Calculated properties

According to r2SCAN+rVV10, triclinic SeF (P1) has a hole mass (at 19° from a) of 0.84 m_e, a hole mass (at 19° from the normal to the ac plane) of 2.0 m_e and a hole mass (normal to the ab plane) of 12 m_e.
According to r2SCAN+U, Mn3Cr2Si3O12 (Ia-3d) has an electron density of states mass of 14 m_e, an effective density of conduction states at 300 K of 1.4e+21 per cm³, a distance to the next conduction band of its spin of 0.00 eV, a distance to the conduction bottom of the other spin of 0.19 eV, a hole mass of 2.3 m_e and a hole density of states mass of 2.8 m_e.
According to r2SCAN shifted to the HSE06 gap+SOC, rhombohedral SrBi2O3(TeO3) (R3) has a refractive index at 589 nm (across c) of 2.42 and a refractive index at 589 nm (along c) of 2.21.
At the r2SCAN level, cubic Ni3TiTe4 (P-43m) shows a mean Bader basin volume (Ni) of 15.8 Å³, a mean Bader basin volume (Ti) of 10.8 Å³ and a mean Bader basin volume (Te) of 32.2 Å³.